- β-Al2TiO5 in Cmcm, Sb substituting for Ti, 1 in 6: r²SCAN+rVV10 cell spin magnetic moment 1 μ_B, maximum local spin moment 0.146 μ_B